Calculations on the (10-14) surface of HfTaC2 in R-3m with r²SCAN yield a surface energy per unit area of 1.75 J m⁻².

With r²SCAN, we obtain for a MgBe2Te3(22-1) slab in No. 9 a surface energy per unit area of 0.49 J m⁻².

Calculations on a paraelectric PbBi2Nb2O9(001) slab with r²SCAN (remark: perhaps lowered by a distortion) yield a surface energy per unit area of 0.75 J m⁻².

With r2SCAN+rVV10, we obtain for the (110) surface of Cd2GeSiAs4 in I-4 a surface energy per unit area of 0.74 J m⁻².

With r²SCAN, we obtain for a Sr2Nb2O7(331) slab in No. 227 (remark: may be polar) a surface energy per unit area of 1.24 J m⁻².

Calculations on a LaCuOSe(101) slab in No. 129 with r²SCAN yield a surface energy per unit area of 0.74 J m⁻².

Calculations on a BaGeS3(100) slab in No. 14 with r2SCAN+rVV10 yield a surface energy per unit area of 0.37 J m⁻².

Calculations on a TiW(010) slab in No. 65 with r²SCAN yield a surface energy per unit area of 2.54 J m⁻².

Calculations on a TiIrGe(101) slab in No. 62 with r²SCAN yield a surface energy per unit area of 1.85 J m⁻².

With r²SCAN, we obtain for the (310) surface of BaPdO3 in Pm-3m a surface energy per unit area of 0.93 J m⁻².

With r2SCAN+rVV10, we obtain for a chalcopyrite MgGeAs2(001) slab a surface energy per unit area of 0.93 J m⁻².

Calculations on the (132) surface of Y2Zn5Si in Cmcm with r²SCAN yield a surface energy per unit area of 1.29 J m⁻².

With r²SCAN, we obtain for a Co2FeGa(210) slab in No. 225 a surface energy per unit area of 2.45 J m⁻².

Calculations on a fergusonite LuNbO4(010) slab in No. 15 with r²SCAN yield a surface energy per unit area of 0.81 J m⁻².

With r2SCAN+rVV10, we obtain for a defect chalcopyrite ZnGa2Te4(102) slab a surface energy per unit area of 0.53 J m⁻².

Calculations on a W2N3(130) slab in No. 8 with r²SCAN yield a surface energy per unit area of 2.57 J m⁻².